Compound & Case & Method & Remark & Energy of the transition state relative to the gas-phase reactant [eV] \\
\hline
the reaction HCHO* → HCO* + H* on Ru(0001) precovered with 11.8 O per nm² & 1.02 nm² cell & RPBE//rev-vdW-DF2 & the barrier may be too high, as the path starts above the reactants' lowest state; any barrier to entering the layer is left out & 1.09 \\
the reaction HI* → H* + I* on Si-terminated Mo3Si(110) precovered with 6.7 I per nm² & 1.35 nm² cell & RPBE//rev-vdW-DF2 & any barrier to entering the layer is left out & 0.95 \\